We ran r2SCAN on Ag1 Ni2 Sr2 (Immm) and found that its magnitude of the Ni quadrupole coupling constant is 8.57 MHz, its highest ν$_{NQR}$(Ni) is 4.29 MHz, its silver electric field gradient (V$_{zz}$) is -10.4 ×10²¹ V/m² and its (V$_{xx}$ − V$_{yy}$)/V$_{zz}$ at the Ag site is 0.75.
When La5Cu2Ag (I4/mcm) is calculated with r2SCAN, the avg. Bader vol. (La) is 28.9 Å³, the avg. Bader vol. (Cu) is 25.0 Å³ and the avg. Bader vol. (Ag) is 34.7 Å³.
When Tb2PtAl6Si4 (R-3m) is calculated with r2SCAN, the 11 component of the elastic stiffness tensor in Voigt notation is 173 GPa, the 12 component of the elastic stiffness tensor in Voigt notation is 62.4 GPa, the 13 component of the elastic stiffness tensor in Voigt notation is 52.2 GPa, the 33 component of the elastic stiffness tensor in Voigt notation is 159 GPa, the 44 component of the elastic stiffness tensor in Voigt notation is 55.5 GPa and the 14 component of the elastic stiffness tensor in Voigt notation is 12.9 GPa.
We ran r2SCAN on Ir1 Mg8 Ni2 (C2/m) and found that its mean Bader effective charge Q$_{B}$ of Mg is 1.45 e, its mean Bader effective charge Q$_{B}$ of Ni is -3.41 e and its mean Bader effective charge Q$_{B}$ of Ir is -4.79 e.
We ran r2SCAN+U+rVV10 on CrBr$_{2}$ (chromium dibromide) (C2/m) and found that its hole effective mass at 36 degrees from the crystallographic a direction is 1.4 mₑ, its effective mass of holes at 36° to the ab-plane normal is 24 mₑ and its hole effective mass along b is 32 mₑ.
When F6 Na1 Os1 Tl1 (P312) is calculated with r2SCAN, the Os-projected spin moment magnitude from a calculation with spin-orbit coupling is 0.94 Bohr magnetons and the total m$_{s}$ (with SOC) is 1.88 μB per formula unit.
When Al4 Co2 Mn1 (R$\bar{3}$m) is calculated with r2SCAN, the avg. Bader vol. (Mn) is 13.2 Å³, the avg. Bader vol. (Co) is 24.5 Å³ and the avg. Bader vol. (Al) is 7.6 Å³.
We ran r2SCAN on Pt5 Te1 Zn1 (P4/mmm) and found that its R at λ = 450 nm is 61 %, its R at λ = 550 nm is 72 %, its R at λ = 633 nm is 71 % and its R at λ = 650 nm is 71 %.
When CsCeCu2As2 (P-3m1) is calculated with r2SCAN, the average volume per atom is 25 Å³ per atom.
We ran r2SCAN on As1 Ni1 Ti1 (Pnma) and found that its titanium electric field gradient (V$_{zz}$) is 1.37 ×10²¹ V/m², its (V$_{xx}$ − V$_{yy}$)/V$_{zz}$ at the Ti site is 0.27, its magnitude of the Ti quadrupole coupling constant is 8.16 MHz, its highest ν$_{NQR}$(Ti) is 1.73 MHz, its nickel electric field gradient (V$_{zz}$) is 2.01 ×10²¹ V/m² and its (V$_{xx}$ − V$_{yy}$)/V$_{zz}$ at the Ni site is 0.19.
When F6 Pa1 Pb1 (Fm$\bar{3}$m) is calculated with HSE06, the computed E$_{gap}$ is 3.5 eV.
We ran r2SCAN on MnIr6Zn (P4/mmm) and found that its smallest iridium–iridium separation d$_{min}$ is 2.68 Å, its NN Mn–Ir separation is 2.68 Å and its NN Ir–Zn separation is 2.71 Å.